We ran r2SCAN on P at the Σ7 (321)[-111] symmetric tilt grain boundary in fcc Cu (1.05 solute atoms per nm²) (remark: this method missed its lab check) and found that its segregation energy at the most stable site, relative to the most stable site in bulk Cu (negative = bound) is -0.90 eV.
We ran r2SCAN on magnesium interfacial diffusion at the coincidence-lattice interface of Cu(111) against Al-terminated Al<sub>2</sub>O<sub>3</sub>(0001) in its α phase (matched at 13:4 surface cells, rotated by 13.9°, Al2O3 strained by -4.2% and -4.2%) (remark: this method missed its lab check; an idealized interface; metastable, as the host can rebuild around the defect; the cell's two interfaces act on each other across the thin layer) and found that its E<sub>segr</sub> vs the solute in its ground-state site in bulk Cu (<0 = bound) is -2.25 eV.